LAK on r2SCAN geometries predicts that an O atom (bonded to 3 In; 3.03 Å from the defect) at an O vacancy holding one H (charge +1; as H on metal; the missing O was bonded to 3 In and 1 Zn; nearest metals In at 2.1 Å, Zn at 2.4 Å, In at 2.6 Å, In at 2.7 Å and In at 3.0 Å) in a-InZnO (In:Zn = 2:1) (remark: such values missed their lab check; a learned potential made the glass; includes a lasting rearrangement of the glass) has an oxygen-17 quadrupolar coupling C_Q of 5.11 MHz.